First-principles data

PBE gives ScN [P63mc] (on the lattice of InN) a theoretical minimum direct band gap of 2.903 eV. Experimentally, unstrained ScN (rock-salt, Fm-3m) has a smallest direct gap of 2.1 eV.

PBEsol gives Fe$_{3}$Pt$_{4}$Ni$_{5}$ [#38] ((010) biaxial strain, ε = +1.5%) a maximum distance from Ni to its first-shell neighbors of 2.808 angstrom and an out-of-plane strain normal to (010) of -1.215 %.

LDA predicts that ReNbTe$_{4}$ [#156] (remark: doubtful: it includes the strain energy of another functional's geometry) has a formation enthalpy of -0.06 eV atom⁻¹.

PBEsol gives Ta$_{2}$F [#69] a V/N of 15.7 Å³/atom.